Computed values

monoclinic Hf3S2Se2Te2 (C2), isolated sheet, 1 layer; HSE06+D3; IP 5.8 eV
FeCo4 (R-3m), (0001) surface, 12.0 Å film; r²SCAN (remark: doubtful: it includes the strain energy of another functional's geometry); surface energy σ 2.8 J/m2
tetragonal TiPt9Pd2 (P4/mmm), neutral Ti_Pt (site 1 of 4), 24-atom cell; HSE06; N(E) within ~0.4 eV of EF 0.803 states/eV per atom
monoclinic LiRuO3 (P2_1/m), (001)-oriented surface, 7.1 Å film; r2SCAN+rVV10; surface energy σ 1.1 J/m2
HfTi4N4 (I4/m), (001) surface, 8.4 Å film; EV93; N(E) within ~0.2 eV of EF 0.473 states/eV per atom
orthorhombic ordered InTe0.5S0.5 (Pmn2_1), neutral S_In (next to 1 In, 1 S and 2 Te), 32-atom cell; HSE06; computed maximum bandgap in the neighbourhood of the Fermi energy 0.655 eV; computed energy gap between occupied and unoccupied states 0.000 eV
In8As3Sb5 (Cm); N12; mean atomic volume 32 A^3/atom
monoclinic Ti3PtSi4 (Pm), W_Ti (site 3 of 3), 1 in 12; MS-PBEl; N(E) within ~0.4 eV of EF 0.552 states/eV per atom
monoclinic YSc4AlN6 (P2/m), neutral V_N (site 4 of 4), 24-atom cell, from the pure elements; HSE06 (remark: doubtful: it includes the strain energy of another functional's geometry); formation enthalpy 4.1 eV
rhombohedral Ca4IrO6 (R-3c), In_Ca (8-fold site), 1 in 16; r2SCAN+D3(BJ)-ATM; cell spin magnetic moment 3 μ_B; maximum spin magnetic moment on a single atom 0.445 μ_B
rhombohedral ordered Sn0.125Ge0.875 (R3), As_Ge (site 1 of 3), 1 in 28; HSE06; substitution energy 0.0 eV
alpha-NbPd3; rVV10; N(E) within ~0.4 eV of EF 0.518 states/eV per atom
orthorhombic ordered BaHf0.5Zr0.5F6 (C222); PBEsol; aggregate shear-wave velocity VS 2.233 km s⁻¹; θD^el 305.1 K
UPtGa5 (P4/mmm); r²SCAN (remark: not the ground state); N(E) within ~0.4 eV of EF 0.488 states/eV per atom
orthorhombic perovskite YScO3; HSE06; computed band-gap energy 6.4 eV [measured: YScO3 (phase not stated): band gap = 5.8 eV (film, co-sputtered on Ge)]
Ba8Pt3Pd2 (C2/m); PBEsol; θD^el 126.1 K